First-principles data

Crystal	Symmetry	Functional	Remark	Result
Sr2Cu2PAs	P-6m2	DFT-r2SCAN	-	volume 21.5 Å³/atom
PbSi₅C₆	P4̄m2	DFT-PBEsol	without LO-TO splitting	highest zone-center phonon 877 cm-1